CaNi₆InN₂ (space group Fm-3m), point defect v_{N}⁰, N-rich by DFT (r2SCAN) → ΔEf 0.81 eV
ThPd5 (space group P6/mmm) by DFT (r2SCAN) → ρ 11.67 g/cm3, energy relative to competing phases 81 meV per atom, cohesive energy (E_coh) 5.03 eV/atom, DOS at the Fermi level 0.58 per eV per atom
ScTi₃C₃N (space group P4/nmm) by DFT (r2SCAN) → ρ 4.74 g/cm3, energy relative to competing phases 21 meV per atom, cohesive energy (E_coh) 6.97 eV/atom, DOS at the Fermi level 0.09 per eV per atom
Li₂Al₇O₂N₆F (space group I-4m2) by hybrid DFT (HSE06) → computed minimum vertical gap between the valence and conduction bands 4.91 eV
Cu23O12 (space group P-3m1) by r²SCAN+U+rVV10 → atomic volume 12.8 A^3/atom
Ba10As2Se7 (space group P21/c) by hybrid DFT (HSE06) → computed minimum vertical gap between the valence and conduction bands 1.51 eV, computed electronic band gap Eg with SOC included 1.48 eV
Cu(NO₃)₂ (space group P2₁/c) by r²SCAN+U+rVV10 → ρ 3.10 g/cm3, energy relative to competing phases -74 meV per atom
Ni₃ZnB₂ (space group C2/m) by DFT (r2SCAN) → ΔHf -0.29 eV/atom
ZrC₅₃ (space group F-43m) by DFT (r2SCAN) → ΔHf 0.36 eV/atom
LiSbTeO₆ (space group P-31c) by DFT (r2SCAN) → ρ 5.32 g/cm3, energy relative to competing phases 0 meV per atom
SmNi₄Si (space group Cmmm) by DFT (r2SCAN) → bulk modulus K 164 GPa
AgHg₂AlTe₄ (space group I-42m), point defect Hᵢ by r²SCAN, against HSE06's band edges → donor transition level below the conduction band minimum 0.04 eV, acceptor level above the VBM 0.87 eV, deepest defect level measured from the nearest band edge 0.04 eV, formation energy of H_i⁺ at the VBM 0.95 eV